Simulation summary

| Formula | System | Theory | Remark | Lower limit of log10 of the uptake-rate ratio Cu(111)/Ta2O5 at 150 °C | Lower limit of log10 of the uptake-rate ratio Cu(111)/Ta2O5 at 250 °C | Lower limit of log10 of the uptake-rate ratio Cu(111)/Ta2O5 at 350 °C | Upper limit of log10 of the uptake rate on Cu(111) over that on Ta2O5 at 150 °C | Upper limit of log10 of the uptake rate on Cu(111) over that on Ta2O5 at 250 °C | Upper limit of log10 of the uptake rate on Cu(111) over that on Ta2O5 at 350 °C |
|---|---|---|---|---|---|---|---|---|---|
| clean copper (111) versus OH-terminated amorphous Ta2O5 (4.7 OH/nm²) | initial uptake of dichlorobis(cyclopentadienyl)hafnium with no inhibitor, precursor at 10 Pa | transition-state theory on r2SCAN+rVV10 (no better than guessing on published processes) | this method missed its lab check on sticking probabilities; first steps on ideal surfaces, not a film's selectivity; one patch of a glass that a learned potential made; the limits are for a further step that takes 1 s or no time; the slab has a lower form; this approach missed its lab check on selectivity; uptake on Cu(111) may be too high | -3.1 | -5.3 | -4.6 | 0.0 | 0.1 | 0.5 |